LDA run on perovskite cell of 8 SrTiO3 units with co-substitution of 2 Sr by Na and 2 Ti by Ta, a single unstressed quasi-random cell (remark: not checked against measurements) finished: energy relative to 0.75 perovskite SrTiO3 + 0.25 perovskite NaTaO3 = 58.8 meV per formula unit